Relaxed structures from a DFT study of these cases:
- a Si vacancy with added 2 H near the interface of SiO2 on Si0.75Ge0.25(001) strained to Si
- a Si vacancy near the interface of SiO2 on Si0.75Ge0.25(001) strained to Si

They can include metastable forms and reference structures, such as a clean host or a free molecule. Learned potentials proposed many of the starting structures, and made any amorphous part.

A periodic cell (Ge20H8O69Si112, charge -1, net moment 1 μB), relaxed in HSE06:
209
Lattice="10.8886 0 0 0 10.8886 0 0.5327 0.1803 30.2467" pbc="T T T"
O 2.841 8.191 0.166
O 8.344 2.712 0.27
Si 1.683 7.097 0.609
Si 3.956 9.314 0.649
Si 1.304 1.275 0.72
Si 4.433 4.127 0.651
Si 7.269 1.568 0.778
Si 7.486 7.379 0.787
Si 9.174 9.11 0.764
Si 9.458 3.778 0.859
Si 2.845 5.423 1.86
Si 2.839 0.029 1.984
Si 8.347 5.524 1.992
Si 0.125 8.202 1.974
Si 5.608 8.205 1.955
Si 5.704 2.772 2.062
Si 8.315 10.853 2.104
Si 0.073 2.605 2.185
Si 4.236 1.403 3.325
Si 1.533 4.069 3.32
Si 4.233 6.779 3.271
Si 7.023 4.148 3.41
Si 9.734 6.809 3.382
Si 1.494 9.546 3.357
Si 6.881 9.552 3.414
Si 9.638 1.279 3.527
Si 2.907 2.763 4.711
Si 2.901 8.172 4.661
Si 8.33 8.189 4.707
Ge 5.537 0.029 4.789
Si 8.34 2.758 4.786
Ge 0.179 5.415 4.76
Ge 5.561 5.449 4.754
Ge 0.149 10.82 4.847
Ge 1.55 1.399 6.147
Ge 1.577 6.829 6.14
Ge 6.984 6.842 6.144
Si 4.186 9.503 6.137
Ge 6.96 1.411 6.184
Si 4.22 4.076 6.163
Si 9.693 4.07 6.172
Si 9.636 9.472 6.193
Si 0.161 2.743 7.541
Si 8.337 5.431 7.522
Si 0.143 8.147 7.527
Si 5.582 8.201 7.516
Si 2.879 10.877 7.523
Si 8.323 10.881 7.548
Si 5.582 2.764 7.556
Si 2.915 5.446 7.555
Si 4.215 1.385 8.866
Si 9.666 1.394 8.885
Si 1.543 4.074 8.893
Si 6.984 4.091 8.908
Si 4.276 6.829 8.907
Si 9.681 6.791 8.883
Si 1.512 9.511 8.864
Si 6.943 9.531 8.897
Si 2.904 8.198 10.233
Si 8.314 8.151 10.221
Ge 11.034 10.893 10.238
Si 2.921 2.749 10.262
Si 8.339 2.752 10.287
Ge 11.019 5.391 10.275
Ge 5.656 5.467 10.329
Ge 5.553 10.916 10.268
Ge 1.573 6.794 11.618
Si 9.619 9.527 11.567
Ge 1.574 1.362 11.653
Ge 6.918 1.43 11.7
Si 4.258 4.081 11.684
Si 9.666 4.062 11.726
Si 4.197 9.551 11.667
Ge 7.122 6.79 11.794
Si 11.024 8.198 12.851
Si 11.071 2.695 13.011
Si 5.589 8.206 12.968
Si 8.246 10.82 12.97
Si 2.917 5.415 13.052
Si 2.887 10.898 13.116
Si 5.573 2.808 13.16
Si 8.577 5.466 13.264
H 10.145 7.306 13.662
Si 9.613 1.3 14.23
Si 4.263 6.89 14.338
Si 1.419 9.457 14.286
Si 1.519 4.063 14.388
Si 6.841 9.556 14.397
Si 4.189 1.44 14.527
Si 7.04 4.17 14.467
H 8.987 7.329 15.313
Ge 10.861 5.448 15.547
Si 2.763 8.134 15.649
Si 10.858 10.741 15.57
Si 8.377 2.658 15.68
Ge 5.753 5.729 15.809
Si 2.995 2.968 15.904
Si 8.089 8.327 15.934
Ge 5.55 10.927 15.892
O 1.029 0.84 16.331
Si 10.107 3.643 16.907
Si 4.144 4.618 17.029
Si 1.667 6.506 16.958
Si 7.273 1.207 17.124
Si 3.894 9.606 17.052
Si 9.348 9.814 17.116
Si 0.79 2.01 17.425
O 2.312 2.59 17.402
O 2.923 5.599 17.533
Ge 6.795 7.187 17.542
O 8.369 0.121 17.694
H 2.959 10.548 17.722
H 9.639 4.036 18.253
O 4.943 4.058 18.343
O 0.99 7.177 18.293
O 6.713 2.074 18.39
O 9.96 9.016 18.416
Si 5.21 8.563 18.628
O 11.213 1.269 18.791
Si 6.244 3.457 19.072
O 7.488 4.504 19.148
Si 10.588 7.683 19.096
O 9.513 6.463 19.174
Si 7.943 6.059 19.369
O 5.849 9.841 19.469
O 4.613 7.569 19.802
Si 10.901 1.25 20.361
O 5.776 3.136 20.574
O 11.066 8.137 20.581
O 9.311 1.171 20.724
O 4.627 0.8 21.032
O 0.617 2.607 20.968
O 7.707 6.349 20.97
Si 5.601 10.408 20.962
O 0.683 10.782 20.961
O 3.21 2.964 21.266
Si 4.507 7.697 21.408
Si 4.68 2.359 21.452
Si 10.924 9.419 21.55
O 7.021 10.869 21.557
O 1.561 4.968 21.685
Si 8.579 0.217 21.817
Si 1.745 3.347 21.834
O 2.998 7.289 21.811
O 4.895 9.22 21.821
O 9.341 9.679 21.805
O 5.495 6.705 22.21
Si 6.99 6.137 22.403
Si 2.297 6.074 22.603
O 6.962 4.578 22.861
O 5.197 2.545 22.978
O 0.761 9.128 22.957
O 8.732 0.891 23.273
O 1.509 2.831 23.344
O 3.453 5.25 23.379
O 7.694 6.971 23.606
O 1.301 6.68 23.716
Si 6.197 3.505 23.808
H 1.976 3.246 24.072
Si 0.64 8.08 24.17
O 9.995 7.794 24.499
O 7.217 2.558 24.624
Si 8.091 1.201 24.709
O 5.338 4.342 24.899
Si 3.927 5.112 24.902
Si 8.568 7.238 24.936
O 7.177 10.819 25.174
O 1.351 8.678 25.473
O 2.758 4.208 25.575
O 4.071 6.566 25.573
O 9.323 1.463 25.724
O 8.742 5.84 25.752
O 7.929 8.374 25.907
O 5.423 8.847 25.978
H 2.844 10.616 26.1
Si 6.87 9.572 26.168
O 0.764 2.694 26.41
Si 2.135 9.455 26.648
Si 4.534 7.666 26.664
Si 10.15 2.245 26.861
Si 2.037 3.572 26.869
O 9.358 3.625 27.203
Si 8.977 5.205 27.221
O 3.218 8.394 27.266
O 3.122 2.634 27.603
O 5.296 4.168 27.666
O 6.919 10.199 27.666
O 1.624 4.789 27.832
O 5.388 6.847 27.781
O 1.079 9.972 27.761
O 10.188 6.033 27.938
O 5.374 1.466 27.998
O 7.603 5.384 28.044
O 10.327 1.186 28.081
Si 4.576 2.841 28.272
Si 6.026 5.463 28.338
Si 6.161 0.252 28.742
Si 0.583 5.542 28.805
Si 11.023 10.784 28.792
O 9.937 9.762 29.43
O 1.395 6.736 29.526
H 7.747 7.317 29.599
O 5.117 10.215 29.561
O 7.232 0.954 29.714
O 4.431 3.149 29.852
O 10.918 4.474 29.868
O 5.79 5.377 29.943
H 2.401 2.41 30.014
O 0.982 0.383 30.07

A periodic cell (Ge20H8O69Si112, charge -1, net moment 1 μB), relaxed in HSE06:
209
Lattice="10.8886 0 0 0 10.8886 0 0.5327 0.1803 30.2467" pbc="T T T"
O 2.825 8.194 0.166
O 8.331 2.715 0.268
Si 1.667 7.099 0.608
Si 3.943 9.317 0.645
Si 1.29 1.28 0.722
Si 4.414 4.131 0.653
Si 7.254 1.572 0.777
Si 7.469 7.385 0.784
Si 9.157 9.113 0.763
Si 9.446 3.783 0.854
Si 2.826 5.425 1.862
Si 2.826 0.032 1.981
Si 8.332 5.529 1.984
Si 0.105 8.201 1.974
Si 5.591 8.207 1.954
Si 5.688 2.775 2.062
Si 8.297 10.856 2.105
Si 0.057 2.61 2.184
Si 4.218 1.405 3.327
Si 1.514 4.072 3.324
Si 4.215 6.782 3.271
Si 7.01 4.155 3.403
Si 9.711 6.809 3.387
Si 1.476 9.546 3.351
Si 6.861 9.555 3.415
Si 9.622 1.282 3.525
Si 2.887 2.761 4.713
Ge 5.547 5.451 4.747
Si 2.878 8.173 4.659
Si 8.305 8.192 4.713
Ge 5.514 0.029 4.793
Si 8.323 2.764 4.781
Ge 0.154 5.411 4.766
Ge 0.131 10.818 4.842
Ge 1.531 1.391 6.148
Ge 1.549 6.833 6.138
Si 4.156 9.504 6.14
Ge 6.94 1.421 6.175
Si 4.207 4.079 6.154
Si 9.675 4.059 6.184
Ge 6.954 6.846 6.15
Si 9.614 9.48 6.194
Si 2.895 5.445 7.539
Si 8.317 5.433 7.519
Si 5.542 8.202 7.524
Si 11.008 8.155 7.528
Si 2.853 10.874 7.537
Si 8.3 10.899 7.542
Si 0.139 2.716 7.554
Si 5.558 2.764 7.554
Si 4.197 1.383 8.874
Si 9.649 1.371 8.921
Si 1.547 4.051 8.871
Si 6.963 4.091 8.899
Si 4.216 6.836 8.914
Si 9.66 6.794 8.878
Si 1.479 9.513 8.883
Si 6.909 9.557 8.875
Ge 11.044 5.386 10.225
Si 8.284 8.19 10.179
Si 2.901 2.733 10.279
Si 8.322 2.764 10.289
Ge 5.599 5.456 10.296
Si 2.841 8.194 10.27
Ge 10.99 10.841 10.303
Ge 5.53 10.919 10.284
Si 9.605 9.421 11.643
Ge 1.543 1.349 11.676
Ge 6.915 1.436 11.705
Si 4.246 4.077 11.693
Si 9.671 4.109 11.681
Ge 1.478 6.805 11.667
Ge 7.029 6.846 11.692
Si 4.146 9.566 11.677
Si 11.04 2.724 13.01
Si 2.912 5.445 13.043
Si 10.671 7.819 13.004
Si 5.552 8.233 12.969
Si 8.247 10.815 12.969
Si 8.643 5.712 13.069
Si 5.619 2.856 13.172
Si 2.803 10.839 13.157
Si 9.626 1.294 14.233
Si 1.255 9.265 14.209
Si 1.581 4.03 14.372
Si 7.168 4.303 14.393
Si 4.259 6.898 14.359
Si 6.828 9.572 14.397
Si 4.201 1.442 14.505
H 10.221 6.182 15.242
H 8.887 7.314 15.221
Si 10.879 10.69 15.532
Si 8.392 2.695 15.644
Si 2.743 8.154 15.652
Ge 5.806 5.741 15.789
Si 3.048 2.963 15.907
Ge 0.317 5.253 15.933
Si 8.07 8.328 15.922
Ge 5.558 10.954 15.887
O 1.101 0.738 16.302
Si 10.109 3.484 17.019
Si 4.243 4.602 17.04
Si 3.903 9.631 17.036
Si 7.309 1.211 17.104
Si 1.863 6.555 17.136
Si 9.384 9.792 17.085
Si 0.854 1.883 17.418
O 2.337 2.55 17.382
O 8.41 0.115 17.643
Ge 6.812 7.192 17.56
O 3.12 5.642 17.655
H 2.996 10.556 17.763
O 5.046 3.996 18.323
O 6.829 2.053 18.418
H 9.673 3.828 18.389
O 1.114 7.217 18.429
O 10.012 8.996 18.385
Si 5.215 8.574 18.613
O 0.429 1.142 18.797
Si 6.342 3.435 19.084
Si 10.638 7.7 19.131
O 7.564 4.507 19.152
O 9.575 6.461 19.162
Si 8 6.067 19.374
O 5.85 9.859 19.446
O 4.6 7.6 19.793
Si 10.972 1.228 20.361
O 5.859 3.127 20.584
O 11.044 8.163 20.631
O 9.377 1.176 20.71
O 0.691 2.614 20.898
Si 5.629 10.425 20.944
O 4.654 0.815 21.033
O 7.763 6.353 20.976
O 0.733 10.787 21.036
O 3.275 3.007 21.227
Si 4.731 2.375 21.446
Si 4.527 7.718 21.401
O 7.059 10.893 21.506
Si 10.942 9.437 21.613
O 1.601 4.984 21.656
Si 8.606 0.257 21.809
Si 1.8 3.363 21.787
O 3.021 7.317 21.827
O 4.941 9.234 21.815
O 9.364 9.719 21.864
O 5.52 6.706 22.17
Si 7.014 6.146 22.397
Si 2.322 6.085 22.595
O 6.981 4.592 22.871
O 5.219 2.563 22.98
O 0.777 9.126 23.014
O 8.713 0.966 23.251
O 1.555 2.825 23.288
O 3.476 5.261 23.373
O 7.691 6.99 23.608
O 1.311 6.663 23.709
Si 6.209 3.526 23.821
H 1.994 3.242 24.032
Si 0.649 8.049 24.201
O 10.004 7.756 24.513
Si 8.089 1.223 24.707
O 7.213 2.58 24.657
O 5.343 4.362 24.905
Si 3.929 5.125 24.903
Si 8.562 7.237 24.945
O 7.187 10.825 25.155
O 1.351 8.618 25.52
O 2.755 4.218 25.564
O 4.063 6.579 25.577
O 9.33 1.462 25.716
O 8.706 5.837 25.762
O 7.941 8.39 25.907
O 5.433 8.849 25.966
H 2.815 10.602 26.078
Si 6.875 9.584 26.158
O 0.761 2.701 26.395
Si 4.545 7.675 26.665
Si 2.135 9.442 26.664
Si 10.153 2.245 26.855
Si 2.033 3.581 26.858
O 9.355 3.621 27.198
Si 8.966 5.199 27.226
O 3.243 8.411 27.285
O 3.115 2.64 27.593
O 5.288 4.172 27.667
O 6.913 10.215 27.654
O 1.616 4.794 27.825
O 5.405 6.851 27.773
O 1.084 9.968 27.777
O 10.18 6.033 27.928
O 5.361 1.47 27.999
O 10.333 1.186 28.073
O 7.602 5.367 28.067
Si 4.564 2.846 28.272
Si 6.022 5.463 28.344
Si 6.15 0.256 28.739
Si 0.574 5.543 28.799
Si 11.018 10.784 28.796
O 9.924 9.765 29.427
O 1.384 6.738 29.522
H 7.726 7.327 29.595
O 5.111 10.211 29.555
O 7.221 0.957 29.712
O 4.413 3.155 29.851
O 10.907 4.474 29.86
O 5.769 5.384 29.946
H 2.382 2.411 30.008
O 0.964 0.385 30.079

A periodic cell (Ge20H8O69Si112, charge -2), relaxed in HSE06:
209
Lattice="10.8886 0 0 0 10.8886 0 0.5327 0.1803 30.2467" pbc="T T T"
O 2.831 8.195 0.161
O 8.333 2.714 0.263
Si 1.674 7.102 0.612
Si 3.947 9.319 0.648
Si 1.295 1.281 0.723
Si 4.422 4.134 0.655
Si 7.258 1.572 0.78
Si 7.474 7.388 0.783
Si 9.164 9.116 0.764
Si 9.447 3.781 0.857
Si 2.832 5.427 1.865
Si 2.829 0.034 1.982
Si 8.333 5.528 1.982
Si 0.113 8.207 1.974
Si 5.595 8.209 1.955
Si 5.692 2.776 2.064
Si 8.302 10.857 2.107
Si 0.058 2.608 2.185
Si 4.222 1.406 3.327
Si 1.516 4.073 3.323
Si 4.221 6.785 3.275
Si 7.013 4.155 3.409
Si 9.716 6.811 3.376
Si 1.484 9.551 3.359
Si 6.866 9.555 3.416
Si 9.625 1.283 3.531
Si 2.889 2.762 4.713
Si 2.886 8.176 4.668
Si 8.313 8.188 4.708
Ge 5.518 0.029 4.792
Si 8.326 2.764 4.788
Ge 0.155 5.419 4.76
Ge 5.55 5.453 4.756
Ge 0.138 10.824 4.852
Ge 1.546 6.839 6.138
Ge 1.537 1.401 6.16
Ge 6.943 1.414 6.18
Si 4.202 4.079 6.158
Si 9.678 4.071 6.182
Ge 6.966 6.847 6.153
Si 4.17 9.507 6.151
Si 9.622 9.471 6.191
Si 2.881 5.446 7.538
Si 8.324 5.437 7.529
Si 5.563 8.203 7.533
Si 11.014 8.158 7.542
Si 2.858 10.873 7.544
Si 8.307 10.882 7.537
Si 0.144 2.741 7.557
Si 5.558 2.761 7.552
Si 4.2 1.384 8.879
Si 9.659 1.366 8.887
Si 1.533 4.078 8.902
Si 6.96 4.088 8.895
Si 4.205 6.842 8.895
Si 9.667 6.795 8.897
Si 1.486 9.52 8.9
Si 6.942 9.538 8.902
Si 8.333 8.189 10.236
Si 2.898 2.741 10.279
Si 8.315 2.723 10.254
Ge 5.565 5.448 10.27
Ge 11.04 5.423 10.288
Si 2.844 8.183 10.279
Ge 5.541 10.909 10.276
Ge 10.991 10.867 10.3
Ge 1.548 1.37 11.687
Ge 6.922 1.415 11.705
Si 9.671 4.025 11.65
Si 4.231 4.08 11.7
Ge 6.976 6.834 11.66
Ge 1.484 6.852 11.735
Si 9.686 9.432 11.688
Si 4.158 9.565 11.671
Si 8.335 5.393 12.99
Si 5.55 8.23 12.975
Si 8.271 10.809 12.966
Si 11.068 2.744 13.05
Si 2.894 5.426 13.068
Si 10.805 7.961 13.149
Si 2.863 10.889 13.145
Si 5.578 2.806 13.161
H 9.336 6.358 13.589
Si 9.634 1.296 14.235
Si 1.391 9.375 14.232
Si 4.251 6.896 14.356
Si 6.849 9.563 14.39
Si 4.197 1.445 14.528
Si 1.507 4.124 14.464
Si 7.044 4.154 14.492
H 8.914 7.245 15.221
Si 10.917 10.717 15.534
Si 8.456 2.686 15.7
Ge 10.934 5.597 15.667
Si 2.752 8.129 15.684
Ge 5.778 5.742 15.802
Si 3.015 2.982 15.903
Si 8.113 8.293 15.879
Ge 5.582 10.949 15.888
O 1.076 0.809 16.325
Si 10.207 3.68 16.919
Si 4.214 4.597 17.042
Si 3.929 9.613 17.036
Si 7.347 1.193 17.112
Si 1.773 6.449 17.065
Si 9.413 9.763 17.055
Si 0.83 1.988 17.406
O 2.356 2.565 17.405
Ge 6.84 7.189 17.538
O 8.419 10.95 17.642
O 3.079 5.613 17.653
H 3.022 10.548 17.755
O 5.047 3.972 18.304
H 9.71 3.952 18.29
O 6.837 2.02 18.434
O 1.11 7.149 18.411
O 10.032 8.968 18.362
Si 5.246 8.566 18.609
O 0.371 1.242 18.784
Si 6.339 3.413 19.069
Si 10.651 7.664 19.1
O 7.558 4.486 19.16
O 9.568 6.448 19.189
Si 7.995 6.05 19.357
O 5.882 9.843 19.466
O 4.642 7.585 19.799
Si 10.932 1.257 20.343
O 5.839 3.119 20.573
O 11.059 8.155 20.603
O 9.341 1.193 20.716
O 0.652 2.617 20.946
Si 5.624 10.42 20.948
O 4.638 0.805 21.027
O 7.737 6.346 20.964
O 0.699 10.798 20.982
O 3.252 2.994 21.235
Si 4.714 2.367 21.431
Si 4.536 7.714 21.399
O 7.036 10.906 21.549
Si 10.928 9.438 21.559
O 1.59 4.983 21.666
Si 8.594 0.25 21.805
Si 1.783 3.361 21.801
O 3.026 7.312 21.814
O 4.931 9.233 21.823
O 9.347 9.709 21.82
O 5.517 6.714 22.205
Si 7.013 6.144 22.388
Si 2.316 6.092 22.585
O 6.977 4.589 22.868
O 5.205 2.56 22.97
O 0.758 9.148 22.974
O 8.737 0.93 23.264
O 1.555 2.839 23.314
O 3.463 5.266 23.375
O 7.713 6.98 23.597
O 1.309 6.689 23.696
Si 6.201 3.518 23.804
H 2.017 3.263 24.04
Si 0.65 8.083 24.168
O 10.011 7.789 24.521
O 7.212 2.569 24.634
Si 8.092 1.216 24.7
O 5.34 4.352 24.897
Si 3.931 5.125 24.897
Si 8.574 7.244 24.934
O 7.185 10.826 25.163
O 1.37 8.669 25.475
O 2.759 4.223 25.57
O 4.073 6.577 25.574
O 9.323 1.47 25.721
O 8.73 5.846 25.755
O 7.932 8.384 25.902
O 5.427 8.855 25.974
H 2.842 10.623 26.106
Si 6.874 9.582 26.16
O 0.762 2.704 26.4
Si 4.54 7.676 26.664
Si 2.138 9.457 26.651
Si 10.152 2.251 26.856
Si 2.035 3.584 26.861
O 9.358 3.63 27.2
Si 8.973 5.209 27.222
O 3.229 8.405 27.272
O 3.119 2.643 27.594
O 5.294 4.174 27.664
O 6.916 10.213 27.657
O 1.618 4.797 27.827
O 5.395 6.854 27.777
O 1.073 9.97 27.758
O 10.184 6.04 27.934
O 5.365 1.471 27.997
O 7.601 5.381 28.05
O 10.331 1.191 28.073
Si 4.569 2.848 28.271
Si 6.024 5.467 28.341
Si 6.153 0.256 28.74
Si 0.577 5.545 28.805
Si 11.021 10.787 28.789
O 9.929 9.77 29.426
O 1.388 6.739 29.525
H 7.731 7.334 29.593
O 5.111 10.214 29.553
O 7.224 0.959 29.711
O 4.419 3.159 29.849
O 10.908 4.472 29.859
O 5.779 5.383 29.942
H 2.388 2.418 30.015
O 0.982 0.387 30.061
